[rev-vdW-DF2] Al(CH3)2Cl adsorbed on Al-terminated RuAl(100) precovered with 1.9 chd per nm², 1.61 nm² cell, chd: 1,3-cyclohexadiene (remark: this method missed its lab check on clean surfaces): adsorption energy E_ads (negative = bound) = -1.83 eV
[r2SCAN+rVV10//rev-vdW-DF2] Al(CH3CH(CH2)CH3)3 adsorbed on Al-terminated θ-CuAl2(001) precovered with 1.1 iPr-amd per nm², 1.83 nm² cell, iPr-amd: N,N'-diisopropylacetamidinate (remark: the same calculation in rev-vdW-DF2 missed its lab check on clean surfaces; an adsorbed state may be short-lived): adsorption energy E_ads (negative = bound) = -0.87 eV